Computed values

Within ωB97M-V/SMD//B3LYP-D4, the breaking of the Ti-O bond by aqueous F⁻ in titanium silicate modeled as the cluster Ti(OSiH₃)₂(OH)-OSiH₃ (3 further explicit waters, etchant at 1 mol/L, a path on which the metal first binds the new group) (remark: this method missed its lab check; the vibrations don't confirm a saddle; includes the metal's uptake of water; the metal may hold too few waters; forms with a further bridge, which can be much lower, were left out) is found to have a third-step (Ti–O bond scission) transition-state electronic energy relative to the reactants at infinite separation of -71.2 kJ/mol.